Simulation summary

Compound  System  Functional  Remark  Result
AlN(10-10) with adsorbed NH2 (one per top Al) and H (one per top N)  reaction N-H* + N-AlEt2* → (N)2AlEt* + C2H6 (later ligand exchange; following N-H* + AlEt3 → N-AlEt2* + C2H6; the grafted Al is bonded to one N and one NH2 of the surface), surface supercell of 0.93 nm²  rev-vdW-DF2//r2SCAN+rVV10  r2SCAN+rVV10 missed its lab check on barriers; a higher saddle may lie on the way; a lower path may exist  E_act 1.29 eV; activation energy of the reverse reaction starting from the adsorbed products 0.91 eV
NH2/NH-terminated β-Si3N4(0001) (6.0 NH2 nm⁻², 6.0 NH nm⁻²)  reaction N-Hf(NMe2)3* + NH3 → N-Hf(NH2)(NMe2)2* + HNMe2 (co-reactant's ligand exchange; following N-H* + Hf(NMe2)4 → N-Hf(NMe2)3* + HNMe2; the grafted Hf is bonded to one NH and one NH2 of the surface), surface supercell of 1.50 nm²  r2SCAN+rVV10  this method missed its lab check on barriers  activation barrier relative to the adsorbed state 0.93 eV; saddle-point energy relative to the separated reactants 0.19 eV; activation energy of the reverse reaction starting from the adsorbed products 0.38 eV
Si(110) surface with its remaining dangling bonds terminated by H  reaction GeH3* → GeH* + H2(g) (elimination from an adsorbed fragment; the group's H leaves with one of its own H atoms) at two bonded surface atoms (Ge-GeH3 and Ge-H), surface supercell of 1.25 nm²  RPBE//r2SCAN+rVV10  not checked against measurements; a higher saddle may lie on the way; the saddle covers only part of the step; the surface rearranged as it relaxed  E_act 1.61 eV; activation energy of the reverse reaction starting from the adsorbed products 0.42 eV
a-SiO2 slab with 4.1 surface OH per nm²  reaction O-H* + Si2H6 → O-SiH3* + SiH4, supercell area of 1.45 nm²  optB88-vdW//r2SCAN+rVV10  r2SCAN+rVV10 missed its lab check on barriers; a higher saddle may lie on the way; an unconfirmed saddle; one patch of a glass that a learned potential made; the slab has a lower form  activation energy from the adsorbed state 1.92 eV; ETS − E(separated reactants) 1.21 eV
hydrogenated amorphous silicon, with 10% H (modelled as H12Si108)  reaction Si-H + H2O → Si-OH + H2 of one molecule with one Si-H bond, at one 1.49 Å bond picked as typical, with the attacked Si bonded to H at 1.49, H at 1.49, Si at 2.30 and Si at 2.30 Å, and the leaving H to 1 Si  rev-vdW-DF2 on r2SCAN+rVV10 geometries  barely checked against measurements; a learned potential made the glass; probably about 0.2 eV too low, to judge by coupled cluster on molecules  reaction barrier measured from the molecule's most stable state beside the bond 1.16 eV
clean Si(001)-(2×1) with one subsurface As atom just below the reaction site  reaction SiH3CH3(g) → SiH2CH3* + H* (dissociative adsorption) at the two atoms of one dimer (bare Si and bare Si), surface supercell of 2.36 nm²  rev-vdW-DF2//r2SCAN+rVV10  r2SCAN+rVV10 missed its lab check on barriers; its electronic state is in doubt  activation barrier relative to the adsorbed state 0.43 eV; Ea,overall (largest energy increase from any state to a later one) 0.43 eV
bare HfO2(-111) slab of the monoclinic polymorph  reaction MoO2Cl2 → MoO2Cl* + Cl* (dissociative adsorption), surface supercell of 1.31 nm²  r2SCAN+rVV10  this method missed its lab check on barriers; no saddle was found; the barrier from the intact adsorbed state is unknown  Ea from the start of the path 0.00 eV
Si(100)-2×1 fully terminated by H–Si–Si–H dimers  reaction Si-H* + Si2Cl6 → Si-Cl* + SiH(SiCl3)Cl2 (ligand's swap with surface hydrogen; SiCl3 = trichlorosilyl), simulation cell of area 1.18 nm²  rev-vdW-DF2//r2SCAN+rVV10  not checked against measurements  energy barrier relative to the adsorbed reactants 1.34 eV; relative energy of the TS (separated reactants = 0) 0.82 eV; Ea,rev (from adsorbed products) 1.26 eV; overall kinetic barrier (largest E_later − E_earlier over all pairs of states, counting desorption) 1.34 eV
hydroxylated TiO2 (anatase) (001), 4.7 terminal OH/nm^2  reaction O-H* + MoO2Cl2 → O-MoO2Cl* + HCl (first ligand exchange), surface supercell of 1.28 nm²  RPBE//r2SCAN+rVV10  r2SCAN+rVV10 missed its lab check on barriers; a more strongly bound state lies off this path  activation barrier relative to the adsorbed state 0.61 eV; overall kinetic barrier for reaction and desorption (largest cumulative climb between any state and a later one) 0.64 eV
Ru(0001)-(2×2)-O surface (0.25 ML, hcp sites)  reaction H2O → OH* + H* (dissociative adsorption), surface supercell of 1.01 nm²  rev-vdW-DF2//r2SCAN+rVV10  r2SCAN+rVV10 missed its lab check on barriers  activation barrier relative to the adsorbed state 0.72 eV; saddle-point energy relative to the separated reactants -0.12 eV; barrier for the reverse reaction 0.01 eV
Si32P4O74 model of phosphosilicate glass with one phosphorus atom per eight silicon atoms  reaction P-O + H2O → P-OH + H-O of one molecule with one P-O bond, mean of representative bonds, n = 3  r2SCAN+rVV10  barely checked against measurements; the glass is a bond-switching model; probably about 0.2 eV too low, to judge by coupled cluster on molecules; the H passes by way of another atom; at some sites a higher saddle may lie on the way; at some sites it includes the molecule's move from another atom, where it may react more easily  reaction barrier measured from the molecule's most stable state beside the bond 1.76 eV
pristine W(110)  reaction Ru(cymene)(chd) → RuC16H20* + H* + H* (in which further bonds part too; Ru(cymene)(chd) = (1,3-cyclohexadiene)(p-cymene)ruthenium), supercell area of 1.13 nm²  rev-vdW-DF2//r2SCAN+rVV10  r2SCAN+rVV10 missed its lab check on barriers; crowded by its periodic images; from a constrained structure, not a true saddle; the adsorbed molecule has a nearly broken bond  activation energy from the adsorbed state 0.78 eV
clean GaN(11-20)  reaction Sc (adatom) + Ga (top layer) → Sc (top layer) + Ga (adatom) (an adatom's exchange into the top layer), 1.14 nm² cell  RPBE//r2SCAN+rVV10  not checked against measurements  activation barrier from an intermediate 0.05 eV; barrier for the reverse reaction 1.87 eV
otherwise H-terminated GaN(0001)  reaction GaCl3(g) + NH2* → NH(GaCl2)* + HCl(g) (exchange with a surface group; the two bonds swap partners) at a surface Ga atom, 75% H coverage of the top-layer atoms, H bonded to a neighbouring Ga, lateral cell area 1.05 nm²  rev-vdW-DF2//r2SCAN+rVV10  not checked against measurements; the surface rearranged as it relaxed  activation barrier relative to the adsorbed state 1.65 eV; saddle-point energy relative to the separated reactants -0.51 eV; activation energy of the reverse reaction starting from the adsorbed products 0.04 eV; overall kinetic barrier for reaction and desorption (largest cumulative climb between any state and a later one) 1.95 eV
clean Ge(001)-(2×1) apart from the reaction site  reaction BCl2* → BCl* + Cl* (decomposition of an adsorbed fragment; the group's Cl moves to a surface Ge atom that is two bonds from its site, and its B atom bonds to a surface Ge atom that is two bonds from its site) at the two atoms of one dimer (Ge-BCl2 and Ge-Cl), surface supercell of 2.56 nm²  RPBE//r2SCAN+rVV10  r2SCAN+rVV10 missed its lab check on barriers  E_act 1.27 eV; barrier for the reverse reaction 0.46 eV
TiN (100), bare  reaction WOCl4 → WOCl3* + Cl*, supercell area of 1.16 nm²  r2SCAN+rVV10  this method missed its lab check on barriers  activation energy from the adsorbed state 0.72 eV; ETS − E(separated reactants) -4.38 eV
amorphous Al2O3 with 7.2 OH per nm²  reaction C6H5S* + H2 → PhSH + H* at a full inhibitor layer of benzenethiol (bound by PhSH + OH* → C6H5S* + H2O; 2.7 per nm²), 1.11 nm² cell  r2SCAN+rVV10  this method missed its lab check on layers' densities and losses; a higher saddle may lie on the way; includes a surface proton's move; one patch of a glass that a learned potential made; other bonds change too; the reference surface relaxed to a lower form; the slab has a lower form  activation energy from the adsorbed state 1.27 eV
wurtzite CoO(0001) with 5.7 bridging OH per nm² (a model of native cobalt oxide)  reaction O-H* + MoOF4 → O-MoF4(OH)*, supercell area of 1.40 nm²  HSE06-D3(BJ)//r2SCAN+rVV10  r2SCAN+rVV10 missed its lab check on barriers; a higher saddle may lie on the way; includes a rearrangement of the surface; other bonds change too  activation energy from the adsorbed state 1.68 eV
organosilicate glass (SiCOH) with CH3/Si = 2/3 (Si27C18O45H54 model)  reaction Si-CH3 + HBr → Si-Br + CH4 of one molecule with one Si-CH3 bond, at the bond with the most stable TS found  r2SCAN on r2SCAN+rVV10 geometries  barely checked against measurements; the glass is a bond-switching model; probably about 0.2 eV too low, to judge by coupled cluster on molecules  reaction barrier measured from the molecule's most stable state beside the bond 1.56 eV
Cu2O(100) with 5.6 bridging OH per nm² (a model of copper's native oxide)  reaction AcOH → OAc* + H* (by O-H scission; AcOH = acetic acid), 1.43 nm² cell  optB88-vdW//r2SCAN+rVV10  r2SCAN+rVV10 missed its lab check on barriers  activation energy from the adsorbed state 0.51 eV; ETS − E(separated reactants) -0.39 eV
otherwise H-covered 4H-SiC(000-1)  reaction NH3(g) → NH2* + H* (dissociative adsorption) at two neighbouring top atoms (bare C and bare C), surface supercell of 0.98 nm²  ωB97M-V//r2SCAN+rVV10  r2SCAN+rVV10 missed its lab check on barriers; a spin crossing wasn't calculated  activation barrier relative to the adsorbed state 0.11 eV; saddle-point energy relative to the separated reactants -1.27 eV; barrier for the reverse reaction 2.12 eV